BeZn3Te4 (space group P-43m) | r²SCAN+D3(BJ)-ATM | highest zone-center phonon frequency of the computed cell 420.0 cm-1 | formation energy referenced to the F-43m phases of ZnTe and BeTe 12.40 meV atom⁻¹
SnMgPbTe3 (space group Imm2, No. 44) | HISS | computed min. direct gap 1.287 eV
GaNb (space group Cmcm, No. 63), (010)-plane biaxial strain: -1.5%, cell clamped out of plane | DFT (LDA) (remark: doubtful: the average over energy may be far from the value at the Fermi level itself, and can even change the other way) | average DOS within approximately ±0.2 eV of the Fermi level 0.251 states/eV per atom
W2IrNi (space group Pmm2), +3% uniaxial strain along [100] | BEEF-vdW | average DOS within approximately ±0.2 eV of the Fermi level 0.677 states/eV per atom | average band velocity magnitude at EF 4.038 10⁵ m/s | stress along the uniaxial loading direction (positive for tension) 11.60 GPa
SnPbLi2Cl6 (space group R3, No. 146) | DFT-PBEsol | electron effective mass m* 1.50 m_0
Ti3WAu2 (space group P4/mmm) | vdW-DF-cx | average DOS within approximately ±0.2 eV of the Fermi level 1.002 states/eV per atom | spin polarisation of the electronic states near the Fermi level 5.32 %
Bi2PbK2 (space group Ibam, No. 72) | rev-vdW-DF2 | computed VBM–CBM gap 0.00 eV
Pd3Na2Se4 (space group Fmmm, No. 69) | DFT-HSE06 | density 5.386 g/cm³ | nearest-neighbor distance averaged over all atoms 2.618 angstrom | lattice parameter along the a axis 5.998 angstrom | b-axis length 11.44 angstrom | cell length c 12.24 angstrom | average distance from the Na site to its 17 nearest neighbors 3.621 angstrom
LiO8 (space group Cm, No. 8), under 3 GPa pressure | DFT-r2SCAN | average DOS within approximately ±0.2 eV of the Fermi level 0.259 states/eV per atom
LiI (space group P-3m1), +1% uniaxial strain along [1-100] | PET-OMat-S+D3(BJ) (machine-learned potential) | E_strained − E_unstrained 0.127 meV atom⁻¹ | stress along the uniaxial loading direction (positive for tension) 0.132 GPa
Zn2AuZr (space group Fm-3m, No. 225) | RPA@r²SCAN | formation energy per atom -0.31 eV/atom
wurtzite AlP (space group P63mc), +1.6% biaxial strain in the (0001) plane, other dimensions held | DFT-PBEsol | E_strained − E_unstrained 6.692 meV atom⁻¹ | average in-plane normal stress (+ tensile, − compressive) 3.194 GPa
Zn4LaBa (space group P6/mmm, No. 191) | HSE12 | computed VBM–CBM gap 0.00 eV
ordered MgAl1.5In0.5O4 (space group Cm, No. 8) | DFT-HSE06 | computed min. direct gap 5.294 eV
IrNaTe2 (space group P-3m1, No. 164) | PET-OMAD-S (machine-learned potential) | softest optical mode frequency at q = 0 (negative if unstable) 114.8 cm-1 | average κL at 300 K 5.357 W m⁻¹ K⁻¹ | in-plane (⊥ c) lattice thermal conductivity at 300 K 7.501 W m⁻¹ K⁻¹ | c-axis phonon thermal conductivity κph at T = 300 K 1.067 W m⁻¹ K⁻¹ | average κL at 300 K (isotopically pure) 5.413 W m⁻¹ K⁻¹
PtTa (space group Pmma, No. 51) | PET-OMat-S (machine-learned potential) | incompressibility 233 GPa
HfZrTi2Ge2Si6 (space group C2) | GAM | average DOS within approximately ±0.4 eV of the Fermi level 0.329 states/eV per atom
Li4Ba3SrP4 (space group C2/m) | PET-OMAD-S (machine-learned potential) | incompressibility 39 GPa
scheelite-type ZrSiO4, +1.6% isotropic strain within the (001) plane | HSE06+BSE | Eb^exc of the direct-exciton ground state 0.792 eV | lowest dipole-allowed exciton energy 5.158 eV | real part of the complex refractive index at 589 nm with excitonic effects 2.126 [measured: unstrained ZrSiO4 (zircon, I41/amd): refractive index 1.923 (white light)]
CuNa4NCl2 (space group Immm, No. 71) | DFT-PBEsol | computed VBM–CBM gap 0.00 eV
MgPdAgIn (space group F-43m) | DFT-r2SCAN | computed VBM–CBM gap 0.00 eV
Sr2GeO4 (space group Ama2, No. 40) | r²SCAN+D3(BJ)-ATM (remark: without LO-TO splitting) | highest Γ-point phonon frequency 751 cm-1
ordered In0.5Ga0.5P0.5As0.5 (space group R3m, No. 160), (0001)-plane biaxial strain: -4.5%, cell clamped out of plane | DFT-PBEsol (remark: without LO-TO splitting) | highest Γ-point phonon frequency 389 cm-1
BiTi3 (space group Pm-3n, No. 223) | DFT (LDA) | formation energy per atom -0.20 eV/atom